DFT-HSE06 predicts that Cu on the Ga site in zinc-blende gallium(III) phosphide (F-43m) (charge -1, spin 1/2, about C1 symmetry, nucleus: P with 1 Cu at 2.29 Å and 3 Ga at 2.32 to 2.35 Å, 2.29 Å from the atom with the most spin) (remark: the isotropic part lacks core polarization) has a ³¹P isotropic hyperfine interaction a_iso of 43.4 MHz and a ³¹P anisotropic hyperfine coupling constant b (A∥ = a + 2b) of 19.7 MHz. DFT-r2SCAN gives a Ga atom (neighbours O at 1.90, 1.94, 1.96, 1.96 and 1.98 Å; nearest metal Ga at 2.88 Å; 2.7 Å from the defect) at an O vacancy (charge +2; the missing O was bonded to 4 Ga; nearest metals Ga at 2.0 Å, Ga at 2.1 Å, Ga at 2.5 Å, Ga at 2.7 Å and Ga at 3.1 Å) in amorphous form of Ga2O3 (remark: not checked against measurements; a learned potential made the glass; without the cell's charged background, about 0.2 eV higher per unit of positive charge; with the core hole its sign may differ) an initial-state chemical shift of the Ga 1s binding energy from its mean in the defect-free film of 0.23 eV and a defect-induced initial-state shift in the Ga 1s binding energy of the same atom of 0.34 eV. r2SCAN+rVV10 predicts that a free-standing (101) film of 2 cation layers cut from rutile (P42/mnm) SnO2 (bare) (remark: not checked against measurements) has an in-plane surface stress τ in the direction of the 4.75 Å cell vector (positive in tension) of 2.33 N/m, a surface stress perpendicular to the 4.75 Å cell edge (tensile positive) of 2.63 N/m and an absolute in-plane shear surface stress parallel to the 4.75 Å cell edge of 0.00 N/m. DFT-PBEsol predicts that the band of the bend of CH bonded to two C and Ir (the 6th highest in wavenumber of 8 such; one mode per cell) at the reacting site after the step O-H* + Ir(EtCp)(cod) → O-Ir(cod)* + EtCpH (cod = 1,5-cyclooctadiene) on OH-terminated α-cristobalite SiO2(101) with 4.9 single Si-OH groups per nm² (A_cell = 1.6 nm²) (remark: not checked against measurements; another conformer than in r2SCAN+rVV10; the product may have lower forms) has an I_IR per cell (E ⊥ surface) of 13 km/mol. PBEsol on rescaled r2SCAN geometries gives a free-standing 0.58 nm diameter [2-1-10] nanowire of Pd2Al3 (P-3m1) (7 atoms per repeat, as Al4Pd3, 300 K, current along the wire) (remark: not checked against measurements) a ballistic conductance G_b of 4.13 G₀, a Sharvin conductance per unit cross section G_Sh/A of 1.22 ×10¹⁵ S/m², a per-area ballistic conductance ratio (G/A)/(G/A)_bulk of 2.18 and a conductivity normalised by its bulk value at the same constant τ of 1.58. harmonic transition-state theory on r2SCAN+rVV10//rev-vdW-DF2 gives the reaction Ir(hfac)(CO)2* → Ir(CF3C(O)CC(CF3)O)(CO)2* + H* on Ir(211) precovered with 4.4 Al per nm² (1.82 nm² cell, hfac: hexafluoroacetylacetonate) (remark: the same calculation in rev-vdW-DF2 missed its lab check on clean surfaces' barriers; it may split as it lands; the barrier may be too high, as the path starts above the reactants' lowest state; may be too fast, as any rise to the separated fragments isn't counted) a log₁₀ of the forward rate constant k_f (s⁻¹) at 200 °C of 0.0, a log₁₀ of the forward rate constant k_f (s⁻¹) at 300 °C of 2.1 and a log₁₀ of the forward rate constant k_f (s⁻¹) at 400 °C of 3.5. DFT-r2SCAN predicts that an O atom (bonded to 2 In and 2 Zn; 3.35 Å from the defect) at an O vacancy (charge +2; the missing O was bonded to 1 In, 1 Ga and 1 Zn; nearest metals Ga at 2.2 Å, In at 2.5 Å, Zn at 2.6 Å, In at 3.1 Å and Ga at 3.5 Å) in amorphous In-Ga-Zn oxide (In:Ga:Zn = 3:2:1) (remark: such values missed their lab check; a learned potential made the glass; the sign means little, as η is near 1) has a C_Q(¹⁷O) of 3.02 MHz and a η_Q of 0.93. CCSD(T)//ωB97X-D3(BJ) gives the gas-phase dissociative ionization e⁻ + InMe(OSiMe3) → In(OSiMe3)⁺ + CH3 + 2 e⁻ (remark: not checked against measurements) a thermochemical threshold at 0 K of 9.07 eV. DD-r2SCAN + one-dimensional multiphonon theory with HSE06 coupling predicts that a pair made of Sn on the Ga site and a Ga monovacancy in IGZO (P2/m) (cation-ordered structure, total magnetic moment 1 μB for q = +1 and 2 μB for q = 0, metastable configuration at q = +1) (remark: may be a broken-symmetry spin state; one charge is never the lowest (negative U); the spin is unsure; the carrier's state changes on the way, so the curve is extrapolated; from an extrapolated curve; other routes probably dominate; such values missed their lab check badly, and real capture can be far faster) has an electron capture cross section by direct multiphonon emission at room temperature for the defect in charge state +1 of 3.9e-20 cm². DFT-r2SCAN gives an In atom (bonded to 4 O and 1 H; to 5 O without the defect; 1.85 Å from the defect) at interstitial H (charge -1; as H on metal; nearest metals Zn at 1.7 Å, In at 1.9 Å, Zn at 2.8 Å, Zn at 3.0 Å and Zn at 3.4 Å) in amorphous In-Zn oxide (In:Zn = 2:1) (remark: not checked against measurements; a learned potential made the glass; usually not the lowest form at this charge; includes a lasting rearrangement of the glass; without the cell's charged background, about 0.2 eV higher per unit of positive charge; with the core hole its sign may differ) an initial-state chemical shift of the In 1s binding energy from its mean in the defect-free film of 0.37 eV and a defect-induced initial-state shift in the In 1s binding energy of the same atom of 0.28 eV. harmonic transition-state theory on RPBE//rev-vdW-DF2 gives the reaction Sc(N(CH3)2)3* → Sc(CH3NCH2)(N(CH3)2)2* + H* on Al/Sc-terminated Al3Sc(111) precovered with 10.3 H per nm² (lateral cell area: 2.03 nm²) (remark: may be too fast, as any rise to the separated fragments isn't counted) a log10(reaction probability per collision from the gas) at 300 °C, site blocking by the layer ignored of -16.7. PBE0-D3(BJ)/SMD//B3LYP-D4 predicts that Ti–O bond cleavage by H3PO4 in the titanium silicate cluster model Ti(OH)3-OSi(OH)3 in aqueous solution (explicit solvation by 3 further H2O, 1 mol dm⁻³ etchant, mechanism in which the metal first coordinates the new ligand) (remark: this method missed its lab check; the metal has fewer neighbors than in many solids, so may react far more easily than its film; the metal may hold too few waters; ωB97M-V's barriers on metals are below measured ones; forms with a further bridge, which can be much lower, were left out) has a Gibbs free energy of activation ΔG‡ at 25 °C for the greatest climb from the reactants or any previously reached minimum of 45.1 kJ/mol. TASK on r2SCAN+rVV10 geometries predicts that the Ru/o-ZrO2/Ru stack in short circuit ((111)-oriented Pca2_1 film, (0001)-oriented metal) (6 cation planes thick, hcp Ru strained to fit the film, abrupt single-domain model, polarization counted from cubic fluorite, with 1/2 O added and 1/2 H added for each outermost cation at its top interface) (remark: not checked against measurements) has an up-minus-down polarization difference in n-type SBH, averaged over both electrodes of 0.07 eV. HISS predicts that H at an interstitial site in hexagonal boron nitride (N↑ − N↓ equivalent to 0 μB at q = +1 and 1 μB at q = 0) (remark: one charge is never the lowest (negative U); the carrier changes its orbital on the way; from an extrapolated curve; such barriers missed their lab check, and real ones can be far lower) has a classical electron trapping barrier from configuration-coordinate potential energy curves, defect charge +1 before capture of 0.01 eV. r2SCAN ΔSCF on r2SCAN+rVV10 geometries predicts that a surface O atom (bonded to H, and to Mo of the adsorbate; donating an H bond to O; 2.3 Å above the adsorbate-free surface's top heavy atom) beside reacted MoO2Cl2 (split into ClHMoO3 (with OH from the slab, with no bond to the surface) and Cl (on Zn)) on hydroxylated wurtzite ZnO(10-10), with 3.0 terminal OH, 3.0 bridging OH and 3.0 H2O per nm² (coverage 0.75 per nm²) (remark: its lab check passed, but had no case like this; other products may be lower) has an initial-state component of the O 1s binding energy shift with respect to the substrate line of 0.85 eV. RPBE on rescaled r2SCAN geometries predicts that an isolated [100] nanowire with a diameter of 2.05 nm, made of niobium metal (Im-3m) (60-atom repeat unit) has a Fermi-level DOS per atom of 1.24 states/(eV atom). r2SCAN+rVV10 predicts that SiHMe3 adsorbed on GaN(0001), with NH2 on three in four of the top Ga atoms and NH3 on the rest (coverage 0.95 × 10¹⁴ cm⁻², molecular state) (remark: not checked against measurements; the slab has an unscreened polarization field) has an energy of adsorption, negative when adsorption is favorable of -0.37 eV. BEEF-vdW on rescaled rev-vdW-DF2 geometries predicts that a single Ir-for-Ti substitution 1.0 Å deep in the Si-terminated C49-TiSi2(021) slab (axes a < c < b) (remark: the same calculation in rev-vdW-DF2 missed its lab check on pure metals; the real surface would probably be partly covered by its own adatoms) has an Ir_Ti defect formation energy with chemical potentials from solid Ir and solid Ti of 0.43 eV and a segregation energy relative to the equivalent site 4.5 Å below the surface (negative if this site is favored) of -1.70 eV. RPBE//rev-vdW-DF2 predicts that the reaction Co(tmeda)Cl2* → Co(CH3N(CH2)CH2CH2N(CH3)CH3)Cl2* + H* on Co/Si-terminated CoSi(100) precovered with 3.8 I per nm² (1.56 nm² cell, tmeda: tetramethylethylenediamine) (remark: the search may have missed a lower arrangement of the layer; the clean surface was searched harder than the layer; it binds differently on the clean surface) has a change in transition-state energy from the clean surface, with both energies relative to the gas of 2.21 eV. DFT-PBEsol predicts that diffusion of the interstitial C along the coincidence interface of NiAl(110) with Ru(0001) (8:15 surface unit cells, twist angle 30°, in-plane strain in Ru of -0.2% and -2.2%) (remark: the same calculation in r2SCAN missed its lab check; an idealized interface) has an activation energy for migration along [001] of 1.95 eV, an activation energy for migration along [1-10] of 1.34 eV, a lowest-direction migration energy relative to bulk of 0.92 eV and a migration barrier in the easiest direction minus the bulk's, plus the segregation energy of -1.49 eV. DFT-r2SCAN gives an In atom (bonded to 5 O; to 6 O without the defect; 2.05 Å from the defect) at an O vacancy (charge 0; the missing O was bonded to 2 In and 2 Zn; nearest metals In at 1.7 Å, In at 2.0 Å, Zn at 2.1 Å, Zn at 2.5 Å and In at 3.6 Å) in amorphous In-Zn-O with In:Zn = 1:1 (remark: not checked against measurements; a learned potential made the glass; with the core hole its sign may differ) an initial-state chemical shift of the In 1s binding energy from its mean in the defect-free film of 0.41 eV and a defect-induced initial-state shift in the In 1s binding energy of the same atom of 0.48 eV. ωB97M-V/SMD//B3LYP-D4 predicts that the aqueous cleavage of the Si-Si bond of Si(SiH3)3-SiH3 (a cluster model of silicon) by OH⁻ (3 further explicit waters, etchant at 1 mol/L, associative path) (remark: this method missed its lab check) has a complexation free energy at 25 °C (reactant complex minus separated reactants) of 34.2 kJ/mol, a Gibbs free energy change at 25 °C from the separated reactants to transition state 1 (Si-O bond-forming step) of 50.1 kJ/mol, a Gibbs free energy at 25 °C of adduct intermediate Int1 referenced to the infinitely separated reactants of 42.6 kJ/mol, a G_rel of intermediate 2 after bond scission and attachment of a new group to the center (25 °C, reference: separated reactants) of 40.4 kJ/mol, a Gibbs free energy of TS3 (H transfer) relative to the separated reactants at 25 °C of 57.7 kJ/mol and a G(product complex) − G(separated reactants) at 25 °C of -52.9 kJ/mol. PBEsol on r2SCAN geometries predicts that an extra Ca atom in amorphous SiOCN with 11% H (charge 0, mean over cells' lowest sites) (remark: not checked against measurements; the glass is a bond-switching model) has an insertion energy relative to bulk Ca of -1.37 eV and an insertion energy relative to an isolated Ca atom of -3.48 eV. r2SCAN+rVV10 gives the reaction Si-H + H2S → Si-SH + H2 of one molecule with one Si-H bond in amorphous Si:H at 10 at.% H concentration (cell composition H12Si108) (at one 1.5 Å bond picked as typical, with the attacked Si bonded to 1 H and 3 Si, and the leaving H to 1 Si, at the transition state) (remark: a learned potential made the glass) a Bader atomic charge Q of the attacked silicon centre of 0.32 e, a QTAIM charge of the leaving H atom of -0.29 e, a net atomic charge of the molecule's S from Bader analysis of -0.46 e and a net atomic charge of the transferred H from Bader analysis of 0.12 e.